| Compound | Space group | Case | Method | Remark | Result |
|---|---|---|---|---|---|
| Fe3Co | I4/mmm | neutral vacancy on the iron sublattice (site 2 of 3), 32-atom supercell | r2SCAN | - | mean density of states in a window of roughly ±0.4 eV centred on EF 0.486 states/eV per atom; electron spin polarization in an energy window around EF -47.69 %; total magnetic moment per cell 76.19 Bohr magnetons; highest spin magnetic moment among all atomic sites 2.929 Bohr magnetons |
| Ti2Co2NiSi4 | P-3m1 | - | r2SCAN | - | mean density of states in a window of roughly ±0.4 eV centred on EF 0.424 states/eV per atom |
| SnSi5 | Cmc21 | neutral Sn interstitial, 36-atom cell | OFR2 | - | mean density of states in a window of roughly ±0.4 eV centred on EF 0.188 states/eV per atom |
| SrCuBi | P4/nmm | - | r2SCAN-L | - | mean density of states in a window of roughly ±0.4 eV centred on EF 0.146 states/eV per atom |
| PuCoAl | P-62m | - | rMS-RPBEl | doubtful | mean density of states in a window of roughly ±0.4 eV centred on EF 2.014 states/eV per atom; electron spin polarization in an energy window around EF 67.75 %; highest spin magnetic moment among all atomic sites 4.923 Bohr magnetons |
| CePdSb2 | P4/nmm | neutral vacancy on the antimony sublattice (4-fold site), 32-atom supercell | r2SCAN | doubtful: the average over energy may be far from the value at the Fermi level itself, and can even change the other way | mean density of states in a window of roughly ±0.4 eV centred on EF 1.828 states/eV per atom |
| DyCo2Si2 | I4/mmm | - | EV93 | - | mean density of states in a window of roughly ±0.4 eV centred on EF 1.109 states/eV per atom; electron spin polarization in an energy window around EF -47.01 %; highest spin magnetic moment among all atomic sites 4.679 Bohr magnetons |
| D022 niobium trialuminide | - | - | PBEsol | - | mean density of states in a window of roughly ±0.4 eV centred on EF 0.176 states/eV per atom |
| SrLa3Ti4O12 | Pmm2 | nitrogen-for-oxygen substitution (site 2 of 6), 1 out of 24 | HSE06 | - | mean density of states in a window of roughly ±0.4 eV centred on EF 0.261 states/eV per atom |
| La4PdAg3 | P4/mmm | platinum-for-silver substitution (14-fold site), 1 out of 12 | HSE06 | - | mean density of states in a window of roughly ±0.4 eV centred on EF 0.710 states/eV per atom |
| Nb9Mo7 | Pm-3m | tantalum-for-niobium substitution (next to 8 Nb), 1 out of 18 | vdW-DF3-opt1 | - | mean density of states in a window of roughly ±0.4 eV centred on EF 0.762 states/eV per atom |
| HfTiZr2Se2Te6 | P1 | - | optPBE-vdW | - | mean density of states in a window of roughly ±0.4 eV centred on EF 0.342 states/eV per atom |
| Ca2PdAu3In2 | P3m1 | sodium-for-calcium substitution (14-fold site), 1 out of 8 | MS-B86bl | - | mean density of states in a window of roughly ±0.4 eV centred on EF 0.425 states/eV per atom |
| Zr3TaSe8 | - | neutral vacancy on the selenium sublattice (site 3 of 4) in a sheet, 36-atom supercell | GFN1-xTB (tight binding) | - | mean density of states in a window of roughly ±0.4 eV centred on EF 0.456 states/eV per atom |
| Nb3Ti5C8 | R3m | boron-for-carbon substitution (site 2 of 8), B doping level: 4.17% | PBEsol | - | mean density of states in a window of roughly ±0.4 eV centred on EF 0.269 states/eV per atom |
| SrIr2GaSn | P4/nmm | - | r2SCAN+SOC | - | mean density of states in a window of roughly ±0.4 eV centred on EF 0.433 states/eV per atom |